A Sn-for-In substitution next to a Zn-for-In substitution in bixbyite indium oxide (Ia3̄) (charge +1, spin 1/2, on the In site with 6 O at a mean 2.19 Å and the In site with 6 O at a mean 2.19 Å, about C1 symmetry, nucleus: In with 6 O at 2.12 to 2.26 Å, 2.26 Å from the atom with the most spin) was studied in r2SCAN on HSE06 geometries (remark: a lower, rearranged state exists), where its e²Qq/h of ¹¹⁵In equals 151 MHz and its ∫(ρ↑ − ρ↓) dV over the atom's Voronoi cell equals -0.006 electrons.